theta-Al2O3 (C2/m), vacancy of O next to a vacancy of O, charge +1, spin 1/2, on the O site with 3 Al at a mean 1.83 Å and the O site with 3 Al at a mean 1.79 Å, about C1 symmetry, nucleus: O with 3 Al at 1.76 to 1.84 Å, 3.47 Å from the atom with the most spin by DD-PBE0 on HSE06 geometries (remark: this charge is never the stable one) -> isotropic ¹⁷O hyperfine coupling a -16.0 MHz, axial ¹⁷O hyperfine coupling b (A∥ = a + 2b) -2.57 MHz, quadrupole coupling eQVzz/h of ¹⁷O 4.26 MHz, net spin on the atom (in its Voronoi cell) 0.024 electrons
monoclinic ZrO2 (P2_1/c), Zr-site Ta (TaZr), charge 0, spin 1/2, about C1 symmetry, nucleus: O with 3 Zr at 2.17 to 2.25 Å and 1 Ta at 2.23 Å, 2.23 Å from the atom with the most spin by PBEsol on HSE06 geometries -> isotropic ¹⁷O hyperfine coupling a 2.33 MHz, axial ¹⁷O hyperfine coupling b (A∥ = a + 2b) -1.49 MHz, quadrupole coupling eQVzz/h of ¹⁷O -1.45 MHz, net spin on the atom (in its Voronoi cell) 0.025 electrons
ordered Hf0.5Zr0.5O2 (Pc), Hf-site Cr (CrHf), polar orthorhombic phase, Hf and Zr in alternate (001) planes, charge -2, spin 2, about C1 symmetry, nucleus: O with 1 Cr at 2.05 Å, 1 Hf at 2.07 Å and 1 Zr at 2.07 Å, 2.05 Å from the atom with the most spin by PBEsol on HSE06 geometries -> isotropic ¹⁷O hyperfine coupling a 2.60 MHz, axial ¹⁷O hyperfine coupling b (A∥ = a + 2b) 0.65 MHz, quadrupole coupling eQVzz/h of ¹⁷O 1.58 MHz, net spin on the atom (in its Voronoi cell) 0.032 electrons
m-HfO2, pair made of Hf-site Sn and Hf-site Sn (SnHf–SnHf), charge -1, spin 1/2, about C1 symmetry, nucleus: O with 2 Hf at 2.02 to 2.10 Å and 1 Sn at 2.09 Å, 2.09 Å from the atom with the most spin by hybrid DFT (HSE06) (remark: this charge is never the stable one) -> isotropic ¹⁷O hyperfine coupling a -66.6 MHz, axial ¹⁷O hyperfine coupling b (A∥ = a + 2b) -9.01 MHz, quadrupole coupling eQVzz/h of ¹⁷O -2.83 MHz, field-gradient asymmetry η 0.49, net spin on the atom (in its Voronoi cell) 0.060 electrons, net s spin on the atom (in its PAW sphere) 0.008 electrons
beta-Ga2O3 (C2/m), In on Ga's site next to a vacancy of Ga, charge -1, spin 1, on the Ga site with 4 O at a mean 1.84 Å and the Ga site with 6 O at a mean 2.00 Å, about Cs symmetry, nucleus: O with 2 Ga at 1.97 to 1.98 Å, 7.45 Å from the atom with the most spin by hybrid DFT (HSE06) -> isotropic ¹⁷O hyperfine coupling a -24.0 MHz, axial ¹⁷O hyperfine coupling b (A∥ = a + 2b) -67.6 MHz, quadrupole coupling eQVzz/h of ¹⁷O -14.6 MHz, field-gradient asymmetry η 0.31, net spin on the atom (in its Voronoi cell) 0.928 electrons, net s spin on the atom (in its PAW sphere) 0.013 electrons
hafnon (HfSiO4), Hf-site Sc (ScHf), charge 0, spin 1/2, about C1 symmetry, nucleus: O with 1 Si at 1.61 Å and 2 Hf at 2.12 to 2.26 Å, 2.63 Å from the atom with the most spin by PBEsol on HSE06 geometries (remark: a lower, rearranged state exists) -> isotropic ¹⁷O hyperfine coupling a -1.58 MHz, axial ¹⁷O hyperfine coupling b (A∥ = a + 2b) -9.49 MHz, quadrupole coupling eQVzz/h of ¹⁷O -1.86 MHz, net spin on the atom (in its Voronoi cell) 0.059 electrons
alpha-quartz SiO2 (P3_221), pair made of Cu in an interstitial position and O-site S (Cu_{i}–S_{O}), charge 0, spin 1/2, about C1 symmetry, nucleus: O with 2 Si at 1.64 Å and 1 Cu at 2.15 Å, 2.15 Å from the atom with the most spin by hybrid DFT (HSE06) (remark: this charge is never the stable one) -> isotropic ¹⁷O hyperfine coupling a -10.6 MHz, axial ¹⁷O hyperfine coupling b (A∥ = a + 2b) -1.44 MHz, quadrupole coupling eQVzz/h of ¹⁷O -4.82 MHz, field-gradient asymmetry η 0.78, net spin on the atom (in its Voronoi cell) 0.013 electrons, net s spin on the atom (in its PAW sphere) 0.001 electrons
rutile GeO2 (P4_2/mnm), Ge-site Zn (ZnGe), charge +1, spin 3/2, about C2h symmetry, nucleus: O with 2 Ge at 1.93 to 1.95 Å and 1 Zn at 2.06 Å, with the most spin, mean of 2 alike by hybrid DFT (HSE06) -> isotropic ¹⁷O hyperfine coupling a -17.1 MHz, axial ¹⁷O hyperfine coupling b (A∥ = a + 2b) -41.6 MHz, quadrupole coupling eQVzz/h of ¹⁷O -11.9 MHz, field-gradient asymmetry η 0.59, net spin on the atom (in its Voronoi cell) 0.819 electrons, net s spin on the atom (in its PAW sphere) 0.012 electrons
MgO (Fm-3m), Li on Mg's site next to N on O's site, charge -1, spin 1/2, about C4v symmetry, nucleus: O with 1 Li at 2.04 Å and 5 Mg at 2.04 to 2.08 Å, 4.27 Å from the atom with the most spin by r²SCAN on HSE06 geometries (remark: in a test radical the isotropic part was over 25% off the all-electron value) -> isotropic ¹⁷O hyperfine coupling a -0.55 MHz, axial ¹⁷O hyperfine coupling b (A∥ = a + 2b) -0.34 MHz
bixbyite In2O3 (Ia-3), In-site Ru (RuIn), charge +1, spin 1, on the In site with 6 O at a mean 2.18 Å, about Ci symmetry, nucleus: O with 1 Ru at 1.97 Å and 3 In at 2.22 to 2.30 Å, 1.97 Å from the atom with the most spin, mean of 2 alike by PBEsol on HSE06 geometries -> isotropic ¹⁷O hyperfine coupling a -1.40 MHz, axial ¹⁷O hyperfine coupling b (A∥ = a + 2b) 4.83 MHz, quadrupole coupling eQVzz/h of ¹⁷O -2.44 MHz, net spin on the atom (in its Voronoi cell) 0.126 electrons
wurtzite ZnO (P63mc), S on O's site next to a vacancy of O, charge +1, spin 1/2, about Cs symmetry, nucleus: O with 4 Zn at 1.93 to 2.00 Å, 1.93 Å from the atom with the most spin, mean of 2 alike by hybrid DFT (HSE06) (remark: this charge is never the stable one) -> isotropic ¹⁷O hyperfine coupling a -13.0 MHz, axial ¹⁷O hyperfine coupling b (A∥ = a + 2b) -4.29 MHz, quadrupole coupling eQVzz/h of ¹⁷O -1.48 MHz, field-gradient asymmetry η 0.73, net spin on the atom (in its Voronoi cell) 0.025 electrons, net s spin on the atom (in its PAW sphere) 0.002 electrons
tetragonal SrTiO3 (I4/mcm), Ti-site Os (OsTi), charge +1, spin 3/2, about C1 symmetry, nucleus: O with 1 Os at 1.93 Å, 1 Ti at 2.06 Å and 2 Sr at 2.73 to 2.75 Å, 1.93 Å from the atom with the most spin by PBEsol on HSE06 geometries (remark: some of the distortion may be the host's own) -> isotropic ¹⁷O hyperfine coupling a -0.87 MHz, axial ¹⁷O hyperfine coupling b (A∥ = a + 2b) 4.32 MHz, quadrupole coupling eQVzz/h of ¹⁷O -3.46 MHz, net spin on the atom (in its Voronoi cell) 0.179 electrons
rutile (TiO2), Ti-site Co (CoTi), charge +2, spin 3/2, about Cs symmetry, nucleus: O with 1 Co at 1.83 Å and 2 Ti at 2.17 to 2.20 Å, with the most spin, mean of 2 alike by DD-PBE0 on HSE06 geometries (remark: a lower, rearranged state exists) -> isotropic ¹⁷O hyperfine coupling a -13.4 MHz, axial ¹⁷O hyperfine coupling b (A∥ = a + 2b) -36.0 MHz, quadrupole coupling eQVzz/h of ¹⁷O -8.65 MHz, net spin on the atom (in its Voronoi cell) 0.705 electrons